Calculated properties

## Sc2Co3Al in R-3m, neutral Al vacancy, 24-atom cell
r²SCAN results
remark: doubtful: the cells may be in different spin or electronic states, so their differences needn't come from the stated change
average DOS within approximately ±0.4 eV of the Fermi level: 0.819 states/eV per atom

## NiSi₂ (nickel disilicide) in I4/mmm, #139, Mn_{Ni}, -0.75% (001) epitaxial strain, dopant fraction 1/8
TPSS results
average DOS within approximately ±0.4 eV of the Fermi level: 0.239 states/eV per atom

## GeLaMn₂Si in I4mm, #107, Mo_{Mn}, on 1 of 10 sublattice sites
PBEsol results
average DOS within approximately ±0.4 eV of the Fermi level: 0.689 states/eV per atom
spin polarisation of the electronic states near the Fermi level: -14.51 %
net spin magnetic moment per cell: 16.5 μB
maximum local spin moment: 2.048 μB

## Ga₆RhY₂ in P3̄, #147
PBEsol results
average DOS within approximately ±0.4 eV of the Fermi level: 0.547 states/eV per atom

## GeLa₈S₃Te₄ in R3̄m, #166
rev-vdW-DF2 results
average DOS within approximately ±0.4 eV of the Fermi level: 0.419 states/eV per atom

## RhCu2Zn5 in C2/m, neutral Zn-on-Rh antisite, 32-atom cell
BEEF-vdW results
average DOS within approximately ±0.4 eV of the Fermi level: 0.284 states/eV per atom

## Al₂BaPt in Cmcm, #63, neutral Al_{Pt}, 32-atom host supercell
HSE06 results
average DOS within approximately ±0.4 eV of the Fermi level: 0.435 states/eV per atom

## BaAg2InSe4 in I-42m
mBEEF results
remark: doubtful: the average over energy may be far from the value at the Fermi level itself, and can even change the other way
average DOS within approximately ±0.4 eV of the Fermi level: 0.260 states/eV per atom

## S₈SnZr₄ in R3̄m, #166, Ta_{Zr} (site 1 of 2), on 1 of 8 sublattice sites
PBEsol results
average DOS within approximately ±0.4 eV of the Fermi level: 0.382 states/eV per atom

## CuScY in P31m, #157, neutral V_{Cu} (3-fold site), 27-atom host supercell
r2SCAN+D3(BJ) results
average DOS within approximately ±0.4 eV of the Fermi level: 0.799 states/eV per atom

## Ti₂W₅ in Fmmm, #69, Zr_{Ti}, 12.5% Zr-doped
r²SCAN results
average DOS within approximately ±0.4 eV of the Fermi level: 0.790 states/eV per atom

## Al₆Sc₂Zr in P6/mmm, #191, Hf_{Zr}, on 1 of 6 sublattice sites
r²SCAN results
average DOS within approximately ±0.4 eV of the Fermi level: 0.344 states/eV per atom